| Crystal | Space group | Method | Result |
|---|---|---|---|
| Zr₄SnSb₇ | No. 6 | r2SCAN | Zr 4d PDOS per atom integrated over occupied states 3.2; occupied Zr 4d band centre relative to EF -2.28 eV; Sn 5s PDOS per atom integrated over occupied states 1.4; occupied Sn 5s band centre relative to EF -7.46 eV; Sn 5p PDOS per atom integrated over occupied states 2.6; occupied Sn 5p band centre relative to EF -3.38 eV |
| Hf2ZrV9 | R-3m | r2SCAN | Hf 5d PDOS per atom integrated over occupied states 3.1; occupied Hf 5d band centre relative to EF -1.28 eV; Zr 4d PDOS per atom integrated over occupied states 3.0; occupied Zr 4d band centre relative to EF -1.44 eV; V 3d PDOS per atom integrated over occupied states 4.0; occupied V 3d band centre relative to EF -1.32 eV |
| BaPd | Cmcm | r2SCAN | Ba 5p PDOS per atom integrated over occupied states 6.0; occupied Ba 5p band centre relative to EF -13.69 eV; Pd 4d PDOS per atom integrated over occupied states 9.7; occupied Pd 4d band centre relative to EF -2.33 eV |
| HgInAlTe2Se2 | P1 | r2SCAN+rVV10 | Te 5s PDOS per atom integrated over occupied states 1.7; normalized first moment of the occupied Te 5s projected density of states about the VBM -10.77 eV; Te 5p PDOS per atom integrated over occupied states 4.4; normalized first moment of the occupied Te 5p projected density of states about the VBM -2.15 eV; Se 4p PDOS per atom integrated over occupied states 4.7; normalized first moment of the occupied Se 4p projected density of states about the VBM -2.59 eV |